First-principles data

With DSH, we obtain for CsRb3I8 (Cm) a computed min. direct gap of 2.131 eV.

Calculations on gamma-Ge3N4 (Fd-3m) (-2% uniaxial strain along [001]) with HSE06 yield a computed min. direct gap of 3.315 eV, an E(ε) − E(0) of 3.902 meV/atom and a σ_uniaxial (tensile > 0) of -6.336 GPa.

With WC, we obtain for GaBAs2 (R3m) (+0.5% (10-10) biaxial strain) a computed min. direct gap of 0.271 eV.

With r²SCAN+D3(BJ), we obtain for In2Si2O7 (C2/m) (-1% uniaxial strain along [001]) a computed min. direct gap of 3.675 eV.

Calculations on cesium rubidium gold antimonide (Cs3RbAu2Sb2) (Pm) with EV93 yield a computed min. direct gap of 1.435 eV.

Experimentally, unstrained CdO (rocksalt, Fm-3m) has a smallest direct gap of 2.3 eV (optical band gap). Calculations on CdO (Fm-3m) (+1.2% biaxial strain in the (001) plane) with HSE06 (remark: doubtful) yield a computed min. direct gap of 2.166 eV.

With SCAN+rVV10, we obtain for BaPbCdO2Cl2 (Cm) (using the SrPbCdO2Cl2 cell parameters) a computed min. direct gap of 3.111 eV.

With HSE06, we obtain for Al3P2As (Imm2) a computed min. direct gap of 2.297 eV.

Calculations on cesium copper selenide (CsCuSe) (Cmcm) with PBE0+SOC yield a computed min. direct gap of 3.408 eV, a Hill-averaged shear modulus GH of 5.98 GPa, a Hill-averaged Young's modulus of 15.71 GPa, a polycrystalline Poisson's ratio ν (Hill average) of 0.313, a longitudinal wave velocity of the polycrystalline aggregate of 2.332 km s⁻¹ and a transverse sound velocity vt of the polycrystalline aggregate of 1.216 km s⁻¹.

Calculations on zinc nitride (ZnN6) (P2_1/c) (+0.5% (100) biaxial strain) with HSE12s yield a computed min. direct gap of 5.486 eV.

With LAK, we obtain for GaAlAsSb (Pmm2) (-0.5% (001) biaxial strain) a computed min. direct gap of 0.829 eV.

Calculations on ilmenite-type ZnGeO3 (R-3) (-1.5% biaxial strain in the (11-20) plane) with PBEsol yield a computed min. direct gap of 2.602 eV.